{"compound": "AlFeRu2", "space_group": "Fm-3m", "method": "HISS", "remark": "not the ground state", "DOS within ~0.2 eV of EF [states/eV per atom]": 0.500, "degree of spin polarisation around EF [%]": 1.17, "maximum atom-resolved spin moment [Bohr magnetons]": 3.480}
{"compound": "Al3Co6MoHf2", "space_group": "P4/mmm", "system": "on the lattice of Ti2MoCo6Al3", "method": "PBEsol+DMFT", "long-time d-shell moment in the paramagnet (maximum over sites) [Bohr magnetons]": 0.330, "maximum instantaneous local moment of a d shell [Bohr magnetons]": 1.771, "quasiparticle mass enhancement 1/Z": 1.430}
{"compound": "Co2W5CrMo4", "space_group": "C2/m", "method": "PET-OMat-S (machine-learned potential)", "wavenumber of the lowest-lying optical phonon at the Brillouin zone centre (negative if imaginary) [cm^-1]": 50.73}
{"compound": "ordered Mg2SI1.5Br0.5", "space_group": "Cm", "method": "EV93", "computed band gap [eV]": 2.83}
{"compound": "Rh2MnZr", "space_group": "P4/mmm", "method": "LDA", "DOS within ~0.4 eV of EF [states/eV per atom]": 0.672, "maximum atom-resolved spin moment [Bohr magnetons]": 3.449}
{"compound": "Pt3TiS3Te4Se", "space_group": "Cm", "system": "+2.4% biaxial strain in the (100) plane", "method": "r2SCAN+D3(BJ)", "DOS within ~0.4 eV of EF [states/eV per atom]": 0.297, "energy difference ΔE with respect to the unstrained lattice [meV per atom]": 10.63, "avg. in-plane stress (+ = tension) [GPa]": 3.095}
{"compound": "MnNi2", "space_group": "C2/m", "method": "PBEsol+DMFT", "long-time d-shell moment in the paramagnet (maximum over sites) [Bohr magnetons]": 3.245, "maximum instantaneous local moment of a d shell [Bohr magnetons]": 3.473}
{"compound": "Ni3Si4", "space_group": "C2/m", "system": "+1.2% biaxial strain in the (010) plane", "method": "SG4", "remark": "doubtful: the k-mesh, or the interpolation on it, may be too coarse", "DOS within ~0.2 eV of EF [states/eV per atom]": 0.328}
{"compound": "TiLiCs2Cl6", "space_group": "P-3m1", "method": "PBEsol0", "maximum atom-resolved spin moment [Bohr magnetons]": 0.865}
{"compound": "Mn2CoS2O4", "space_group": "Cm", "system": "+1.6% uniaxial strain along [010]", "method": "HSE06", "magnetic moment per atom [μB/atom]": 0.69}
{"compound": "Ti6Co5Ir", "space_group": "Immm", "system": "+2% uniaxial strain along [010]", "method": "HSE06", "computed band gap [eV]": 0.00}
{"compound": "Zn6TiLu5", "space_group": "Immm", "method": "MACE-MPA-0 (machine-learned potential)", "bulk modulus B0 [GPa]": 63}
{"compound": "Sc5Al", "space_group": "P-62m", "method": "OFR2", "DOS within ~0.2 eV of EF [states/eV per atom]": 1.660}
{"compound": "ordered In0.5Al0.5P0.5As0.5", "space_group": "Pmn21", "method": "PBEsol", "remark": "without LO-TO splitting", "highest Γ-point phonon frequency [cm^-1]": 415}
{"compound": "Pt2CoFe9", "space_group": "C2/m", "system": "+4.5% biaxial strain in the (001) plane, other dimensions held", "method": "SevenNet-l3i5 (machine-learned potential)", "energy difference ΔE with respect to the unstrained lattice [meV per atom]": 57.55, "avg. in-plane stress (+ = tension) [GPa]": 14.48}
{"compound": "ordered Ga0.5Al0.5Se", "space_group": "I4/mcm", "method": "MN12-SX", "computed band gap [eV]": 1.22}
{"compound": "Ta5C6", "space_group": "Cmmm", "method": "BLYP", "remark": "doubtful: it includes the strain energy of another functional's geometry", "enthalpy of formation [eV per atom]": -0.27}
{"compound": "SnGeO3", "space_group": "R-3", "system": "+1% uniaxial strain along [11-20]", "method": "r2SCAN+rVV10", "computed band gap [eV]": 2.19}
{"compound": "AlHf3N2", "space_group": "Immm", "method": "PET-OMAD-S (machine-learned potential)", "enthalpy of formation [eV per atom]": -0.97}
{"compound": "Ni2MnTa", "space_group": "I4/mmm", "method": "PET-OMat-S (machine-learned potential)", "c44 [GPa]": 116.2, "VRH Poisson's ratio": 0.261}
{"compound": "Ca2CdAsBi", "space_group": "Cmc21", "system": "on the lattice of Ca2CdSbBi", "method": "SOGGA", "remark": "doubtful: the gap is so narrow that the bands may be crossed or inverted", "computed minimum direct band gap [eV]": 0.113}
{"compound": "Al5Ag4Ni", "space_group": "P3m1", "method": "PET-OMat-S (machine-learned potential)", "enthalpy of formation [eV per atom]": -0.11}
{"compound": "Ni2HfY", "space_group": "P4/mmm", "method": "MACE-MPA-0 (machine-learned potential)", "enthalpy of formation [eV per atom]": -0.42}
{"compound": "Ir3Cr", "space_group": "Pm-3m", "system": "+2.25% shear strain between [110] and [001]", "method": "PBEsol", "average distance from each atom to its closest neighbor [Å]": 2.648, "min. Cr–1NN distance [Å]": 2.648, "first-shell Cr bond distance (max.) [Å]": 2.691}
{"compound": "InBi3Te6", "space_group": "R3m", "method": "r2SCAN+D3(BJ)", "computed minimum direct band gap [eV]": 0.787}
{"compound": "ordered Ba1.5Sr0.5CuO3", "space_group": "C2", "method": "PBEsol", "enthalpy of formation [eV per atom]": -2.10}
{"compound": "InAuAgBa2", "space_group": "Imm2", "system": "+1.2% uniaxial strain along [010]", "method": "r²SCAN", "first-shell Ag bond distance (max.) [Å]": 2.972, "average lateral strain [%]": -0.390}
{"compound": "HgCu2SiSe4", "space_group": "I-42m", "method": "HSE06", "computed minimum direct band gap [eV]": 1.030, "harmonic average of the effective mass of holes over crystal directions [mₑ]": 0.353}
{"compound": "SnO2", "space_group": "Fm-3m", "system": "on the lattice of PbO2", "method": "r2SCAN+D3(BJ)", "average distance from each atom to its closest neighbor [Å]": 2.301, "mean Sn-site bond distance (CN = 8) [Å]": 2.301}
{"compound": "TiAl3-type Pt3V", "method": "PBEsol", "DOS within ~0.2 eV of EF [states/eV per atom]": 0.932, "⟨vF⟩ [10⁵ m/s]": 3.087, "degree of spin polarisation around EF [%]": 26.45, "G_Hill [GPa]": 124.3, "isotropic Young's modulus in the Voigt–Reuss–Hill (VRH) scheme [GPa]": 324.8, "c11 [GPa]": 390.0}
{"compound": "CaBaPBr", "space_group": "R-3m", "method": "PBEsol", "electron band mass [mₑ]": 0.67}
{"compound": "C4H12Br2CuN20", "space_group": "P4nc", "system": "on the lattice of C4H12Cl2CuN20", "method": "PBEsol+DMFT", "long-time d-shell moment in the paramagnet (maximum over sites) [Bohr magnetons]": 0.752, "maximum instantaneous local moment of a d shell [Bohr magnetons]": 0.887}